r²SCAN+rVV10 gives Ba3VS5 (barium vanadium sulfide) (Pnma, orthorhombic) (calculated at 300 K) a 50% quantile of the κ_L-weighted phonon frequency distribution for a 100 nm grain size of 35 cm-1 and a 90% quantile of the κ_L-weighted phonon frequency distribution for a 100 nm grain size of 110 cm-1. r2SCAN predicts that MgGaF5 (magnesium gallium fluoride) (P212121, orthorhombic) (calculated at 300 K) has a 50% quantile of the κ_L-weighted phonon frequency distribution for a 100 nm grain size of 69 cm-1 and a 90% quantile of the κ_L-weighted phonon frequency distribution for a 100 nm grain size of 174 cm-1. r²SCAN+U predicts that MgMo2O4 (magnesium molybdenum oxide) (Fd-3m, cubic) (calculated at 600 K) has a 50% quantile of the κ_L-weighted phonon frequency distribution for a 100 nm grain size of 88 cm-1 and a 90% quantile of the κ_L-weighted phonon frequency distribution for a 100 nm grain size of 198 cm-1. r2SCAN predicts that copper zinc silicon selenide (Pmn21, orthorhombic) (calculated at 300 K) has a 50% quantile of the κ_L-weighted phonon frequency distribution for a 100 nm grain size of 42 cm-1 and a 90% quantile of the κ_L-weighted phonon frequency distribution for a 100 nm grain size of 91 cm-1.